Calculated properties

r2SCAN+rVV10 run on wurtzite CoO(0001) with 5.7 bridging OH per nm² (a model of cobalt's native oxide), reaction C4H12NOSi* + H2 → C4H13NOSi + H* at a full inhibitor layer of bis(dimethylamino)dimethylsilane (bound by SiMe2(NMe2)2 + H* → SiC4H12N* + C2H7N; 2.8 per nm²), 1.40 nm² cell finished: H-Co distance of the bond formed in the reaction, in the product geometry = 1.60 Å